We ran HSE06 on the (001) surface of Fe5Co6Si (Immm) (17.7 Å film) (remark: doubtful: it includes the strain energy of another functional's geometry) and found that its surface formation energy is 2.84 J m⁻².
When Sc5Ir4Ga (110) (#123) (4.5 Å film) is calculated with PET-OMAD-S (machine-learned potential), the surface formation energy is 1.62 J m⁻².
We ran HSE06 on MgLaY (100) (#107) (5.6 Å film) (remark: doubtful: it includes the strain energy of another functional's geometry) and found that its surface formation energy is 0.86 J m⁻².
When ordered InCl0.6I0.4 (100) (#12) (12.7 Å film) is calculated with MACE-MPA-0 (machine-learned potential), the surface formation energy is 0.06 J m⁻².
When ScRh6Ga5 (010) (#65) (12.8 Å film) is calculated with optB88-vdW (remark: doubtful: it includes the strain energy of another functional's geometry), the surface formation energy is 1.37 J m⁻².
We ran r²SCAN on TiTa4W5 (110) (#123) (4.5 Å film) and found that its surface formation energy is 3.00 J m⁻².
We ran optB88-vdW on Tl2ZrBr6 (001) (#12) (12.2 Å film) and found that its surface formation energy is 0.19 J m⁻².
We ran PET-OMat-S (machine-learned potential) on Sr2Cu6As5 (101) (#139) (8.2 Å film) (remark: doubtful: the cells may differ in a second way, such as a distortion that only some of them made, so their differences needn't come from the stated change) and found that its surface formation energy is 0.57 J m⁻².
When Ti2GeN (11-20) (#166) (9.0 Å film) is calculated with PBEsol, the surface formation energy is 2.03 J m⁻².
We ran PET-MAD-S 1.6 (machine-learned potential) on the (110) surface of Ca3PbH2 (Cmcm) (6.9 Å film) and found that its surface formation energy is 0.82 J m⁻².
When chalcopyrite cadmium silicon diphosphide (110) (6.0 Å film) is calculated with PBEsol, the surface formation energy is 0.82 J m⁻².
When ZrNbO4 (110) (#109) (9.6 Å film) is calculated with r²SCAN, the surface formation energy is 1.08 J m⁻².
We ran PBEsol on AgH3NBr (010) (#11) (8.9 Å film) and found that its surface formation energy is 0.11 J m⁻².
When IrPtGe2 (010) (#11) (5.5 Å film) is calculated with HSE06 (remark: doubtful: it includes the strain energy of another functional's geometry), the surface formation energy is 1.69 J m⁻².
We ran r2SCAN+D4+SOC on ordered Mg0.25Cd0.75S0.25Te0.75 (11-20) (#156) (6.7 Å film) (remark: doubtful: it includes the strain energy of another functional's geometry) and found that its surface formation energy is 0.34 J m⁻².
When the (110) surface of CuBiSF2 (Cmcm) (3.7 Å film) is calculated with r²SCAN, the surface formation energy is 0.21 J m⁻².
When the (10-10) surface of MnGe (P6/mmm) (15.9 Å film) is calculated with r2SCAN+rVV10 (remark: doubtful: it includes the strain energy of another functional's geometry), the surface formation energy is 1.55 J m⁻².
We ran LDA on ScSH (11-20) (#187) (3.5 Å film) (remark: doubtful: it includes the strain energy of another functional's geometry) and found that its surface formation energy is 1.17 J m⁻².
We ran LDA on the (100) surface of SnSe3 (P21/m) (16.8 Å film) (remark: doubtful: it includes the strain energy of another functional's geometry) and found that its surface formation energy is 0.26 J m⁻².
When the (010) surface of BaZnInGa2 (Imm2) (11.3 Å film) is calculated with LDA (remark: doubtful: it includes the strain energy of another functional's geometry), the surface formation energy is 0.98 J m⁻².
We ran PBEsol on AlB3N4 (11-20) (#160) (5.4 Å film) and found that its surface formation energy is 0.71 J m⁻².
We ran MACE-MPA-0 (machine-learned potential) on Ca3MgIn4 (110) (#123) (13.1 Å film) (remark: doubtful: the cell's symmetry or starting geometry may have kept it from a lower structure) and found that its surface formation energy is 0.52 J m⁻².
We ran PBEsol on GaAl2N3 (100) (#12) (12.3 Å film) and found that its surface formation energy is 1.28 J m⁻².
When the (010) surface of Ba2GaSnAs (P21/m) (6.9 Å film) is calculated with WC (remark: doubtful: it includes the strain energy of another functional's geometry), the surface formation energy is 0.72 J m⁻².
When CsNa2H3 (100) (#71) (8.2 Å film) is calculated with LDA (remark: doubtful: it includes the strain energy of another functional's geometry), the surface formation energy is 0.45 J m⁻².
We ran HSE06 on Y2AgSe (001) (#63) (6.2 Å film) (remark: doubtful: it includes the strain energy of another functional's geometry) and found that its surface formation energy is 1.00 J m⁻².
We ran PBEsol on the (010) surface of Sc3PTe (P21/m) (7.8 Å film) and found that its surface formation energy is 1.38 J m⁻².
When YBiO4 (001) (#13) (8.2 Å film) is calculated with PBEsol, the surface formation energy is 1.13 J m⁻².
We ran PET-MAD-S 1.6 (machine-learned potential) on ScZrCu4Ga2 (11-20) (#187) (4.2 Å film) and found that its surface formation energy is 1.64 J m⁻².
When the (10-11) surface of Au3Sb2 (P-3m1) (9.5 Å film) is calculated with SCAN+rVV10 (remark: doubtful: it includes the strain energy of another functional's geometry), the surface formation energy is 0.51 J m⁻².
We ran PBEsol on Ti2VGe6 (001) (#21) (6.7 Å film) and found that its surface formation energy is 1.72 J m⁻².
We ran PET-OMAD-S (machine-learned potential) on the (110) surface of Hf4RhCu (P4/mmm) (9.0 Å film) and found that its surface formation energy is 1.78 J m⁻².